Calculated properties

crystal	space group	system	functional	remark	result	expt.
BaAg2O2	I41/amd	-	HSE06	-	net magnetic moment 0.00 μB per atom	-
orthorhombic Hf2BN	Cmcm, no. 63	dilute Si solute	r²SCAN	-	heat of solution of Si on N's site 1.06 eV; heat of solution of Si on N's site at saturation 3.03 eV; change of volume by one atom of Si on N's site 15.4 Å³	-
trigonal Fe3VSi2	P-3m1, no. 164	(0001) surface plane	r²SCAN	-	surface energy 1.82 J/m²	-
cubic Pt7Ge	Fm-3m, no. 225	-	GGA-PBEsol	-	volume 15.0 Å³ per atom	-
orthorhombic scandium tungstate	-	no spin	r²SCAN	-	formation energy -2.79 eV per atom	Sc2W3O12 (Pbcn): formation enthalpy -4657 kJ/mol
tetragonal Th2Ge	I4/mcm, no. 140	-	r2SCAN+rVV10	-	volume 27.6 Å³ per atom	-
Nb2Co3Ge	P63/mmc	-	r2SCAN+rVV10	-	largest atomic moment 1.87 μB; magnetisation 0.91 T; size of the spin polarisation at Fermi level 18 %; lead of parallel spins over the best other order 44 meV per magnetic atom	-
monoclinic Zr8C3N2	C2/m, no. 12	(221) surface plane	r²SCAN	-	surface energy 1.80 J/m²	-
Sr2RhO4	I41/acd	-	r²SCAN	-	bulk modulus 134 GPa	-
hexagonal Al3ReY2	P6_3/mmc, no. 194	-	r²SCAN	-	shear modulus 68 GPa; Young's modulus 168 GPa	-
rhombohedral Sn4Pt2Li	R-3m, no. 166	no spin	r2SCAN+rVV10	-	formation energy -0.40 eV per atom	-
trigonal In3Ni2	P-3m1, no. 164	(01-11) surface plane, no spin	r²SCAN	-	work function 4.22 eV	-
orthorhombic TiGeSi	Cmcm, no. 63	-	r²SCAN	-	density 5.42 g/cm³; energy above competing phases 55 meV/atom; cohesive energy 4.88 eV/atom; states at Fermi level 0.23 per eV per atom	-
tetragonal Be3Ru	I4/mmm, no. 139	(112) surface plane	r²SCAN	on (112), with the saddle 0.24 eV below the gas	barrier to splitting gaseous H2O in r2SCAN 0.00 eV	-
cubic Zr3HfN4	Pm-3m, no. 221	(100) surface plane	r2SCAN+rVV10	-	surface energy 1.91 J/m²	-
tetragonal Ni2TlSe2	I4/mmm, no. 139	-	r²SCAN	-	formation energy -0.31 eV per atom	-
hexagonal BiSc4S2	P6_3/mmc, no. 194	-	r2SCAN+rVV10	-	mean surface energy of the equilibrium shape 1.10 J/m²; flatness of the equilibrium shape 1; elongation of the equilibrium shape 1.22; sphericity of the equilibrium shape 0.94; formation energy of a 5 nm particle -1.234 eV per atom	-
monoclinic Lu11Y12PdO48	Cm, no. 8	-	r²SCAN	-	density 7.14 g/cm³; cohesive energy 6.37 eV/atom	-
triclinic erbium(III) selenite	P-1, no. 2	(100) surface plane	r²SCAN	-	surface energy 0.35 J/m²	-
tetragonal Al8Pd4Y	I4/mmm, no. 139	-	r2SCAN+rVV10	-	formation energy -0.75 eV per atom	-
CrVO4-type thallic phosphate	-	-	r²SCAN	-	formation energy -1.76 eV per atom	-
MnZr15O32	P1	-	PBE0	-	volume 11.1 Å³ per atom	-
orthorhombic Co2(HPO2S)(HPO3)·2H2O	Pca2_1, no. 29	-	r2SCAN+rVV10	-	net magnetic moment 0.00 μB per atom	-
trigonal Bi4As2Te3	P-3m1, no. 164	-	HSE06+D3	-	formation energy -0.14 eV per atom	-